wurtzite GaN (P63mc), B on Ga's site next to Ca on Ga's site, charge 0, spin 1/2, about Cs symmetry, nucleus: Ga with 4 N at 1.93 to 1.96 Å, 1.96 Å from the atom with the most spin | DD-PBE0 on HSE06 geometries | e²qQ/h for ⁶⁹Ga 12.1 MHz | site spin magnetisation (Voronoi-cell integration) -0.003 electrons
beta-Ga$_2$O$_3$ (C2/m, #12), zinc–magnesium complex (Zn$_{\mathrm{Ga}}$–Mg$_{\mathrm{Ga}}$), charge 0, spin 1, on the Ga site with 4 O at a mean 1.84 Å and the Ga site with 6 O at a mean 2.00 Å, about C1 symmetry, nucleus: Ga with 4 O at 1.81 to 1.90 Å, 4.81 Å from the atom with the most spin | HSE06 hybrid DFT (remark: the ground state is unsure) | e²qQ/h for ⁶⁹Ga 29.8 MHz | quadrupolar asymmetry parameter η$_Q$ 0.67 | site spin magnetisation (Voronoi-cell integration) -0.006 electrons | PAW-sphere s spin population of the atom -0.004 electrons | N$_p$↑ − N$_p$↓ in the atom's PAW sphere -0.009 electrons | N$_d$↑ − N$_d$↓ in the atom's PAW sphere 0.004 electrons